According to TASK, near-interfacial O_i defect in an a-La₂O₃/a-SiO₂ stack (d = 4.8 Å into a-SiO₂ (interface 2), coordination 1 O + 1 Si for charge 0 and 2 Si for charge -2) (remark: one site in one model; one charge is only metastable; includes a wider rearrangement of the stack; the defect moves or rebonds away from this site; not converged with the cell's size; its depth differs with its charge; the same calculation in HSE06 missed its lab check) has a (0/-2) charge transition level above the a-La₂O₃ VBM of -0.14 eV and a (-1/-2) charge transition level above the a-La₂O₃ VBM of -1.25 eV.